the reaction Ir(Cp)* → Ir* + (Cp)* on Ir(111) precovered with 3.9 N per nm² (A = 1.03 nm²) was studied in rev-vdW-DF2 (remark: DFT didn't follow the whole path), where its transition-state Ir–C bond length for the bond being broken equals 2.30 Å, its magnitude of the imaginary vibrational wavenumber at the saddle point, slab kept rigid equals 82 1/cm, its net Bader charge of the adsorbate at the transition state equals 0.25 e and its zero-point vibrational energy correction to the forward reaction barrier equals -0.10 eV.